[DFT-r2SCAN] Ir₅Pt₆Cu₄ intermetallic [#156]: ΔE_f = -0.09 eV/atom
[DFT-r2SCAN] IrRu₃Se₂Te₆ [#148]: ΔE_f = -0.35 eV/atom
[DFT-r2SCAN] Fe₂Co intermetallic [#123], (001)-oriented surface: E_surf = 2.81 J/m^2
[DFT-r2SCAN] Ca₃LaO₄ (calcium lanthanum oxide) [#221]: total magnetic moment per atom = 0.00 μ_B/atom